formula; space group; case; method; magnetic moment of V in the lowest-energy state [μB]
TiAl3; I4/mmm; V migration by the vacancy mechanism, starting from V on Al's site and a vacancy of Al, whose lowest pair has V moved to Ti's site; RPBE on r2SCAN geometries; 0